Sc<sub>4</sub>GaN<sub>5</sub> [C2/m, No. 12] was studied in PET-MAD-S 1.6 (machine-learned potential), where its bulk modulus equals 203 GPa.

wurtzite CdTe (relaxed from Cmc2_1) was studied in MACE-MPA-0 (machine-learned potential), where its bulk modulus equals 33 GPa. When CdTe (zincblende, F-43m) is measured, the bulk modulus is 42.4 GPa.

Within PET-MAD-S 1.6 (machine-learned potential), HfTiTe<sub>4</sub> [Pc, No. 7] is found to have a bulk modulus of 63 GPa.

PaN [P63mc] was studied in r2SCAN meta-GGA, where its bulk modulus equals 136 GPa.

Within MACE-MPA-0 (machine-learned potential), Hf4Ru2BN [P-3m1] is found to have a bulk modulus of 145 GPa.

Within PET-MAD-S 1.6 (machine-learned potential), TaNb<sub>5</sub>AsP<sub>5</sub> [Cm, No. 8] is found to have a bulk modulus of 168 GPa.

Within PET-OMat-S (machine-learned potential), MgCoO<sub>2</sub> [R-3m, No. 166] is found to have a bulk modulus of 145 GPa.

Within SevenNet-l3i5 (machine-learned potential), ReFePtNi [Pmmm, No. 47] (remark: not the ground state; doubtful: it relaxed to a cell whose proportions differ from the given one's by over 8%) is found to have a bulk modulus of 237 GPa.